Calculated properties

RbMgCuTe2 (space group I-4m2) by r2SCAN → bulk modulus B 25 GPa
Ba2IrO4 (space group I4/mmm), ε_biax = +1% in the (001) plane by r2SCAN+SOC → DOS near E_F (about ±0.2 eV) 0.460 states/eV per atom, strain energy per atom 2.704 meV atom⁻¹, mean biaxial stress (tension positive) 2.688 GPa
beta-lead dioxide (space group P42/mnm), +3% biaxial strain parallel to (001), zero out-of-plane strain by r2SCAN → optical reflectivity at a wavelength of 589 nm 20.82 %, refractive index at 589 nm 2.453, 589 nm extinction coefficient 0.685, refractive index at 193 nm 1.725, 193 nm extinction coefficient 0.778 [experiment: unstrained PbO2 (tetragonal, P42/mnm): refractive index = 2.229 (293 K)]
α-sodium azide by r2SCANh → calculated E_g (direct) 5.560 eV, median optical transition energy 7.139 eV
Cs4Au2PAs (space group Amm2) by TM → calculated band gap E_g 0.74 eV
ZrCuAl (space group Imma) by PET-MAD-S 1.6 (machine-learned potential) → mean atomic volume 16.1 Å3/atom
IrCo5Al6 (space group Cmmm) by SevenNet-l3i5 (machine-learned potential) → mean atomic volume 12.0 Å3/atom
Mg7MnO8 (space group P4/mmm), [110] axis strained uniaxially by +0.5% by MACE-MPA-0+D3(BJ) (machine-learned potential) → mean atomic volume 9.7 Å3/atom
SnPTe3 (space group P21/m) by r2SCAN → mean atomic volume 31.1 Å3/atom
gallium vanadate (GaVO4) (space group Pnc2) by PBEsol → static ε_r 28.4
WZn12 (space group Im-3) by PET-OMat-S (machine-learned potential) → E_form 0.13 eV per atom
HfNi3Si4 (space group Pm) by PBEsol → E_form -0.50 eV per atom